Computed values

- tetragonal TaW2 in I4/mmm, No. 139: DFT-PBE min. optical phonon freq. at Γ (imag. as negative) 159.3 cm-1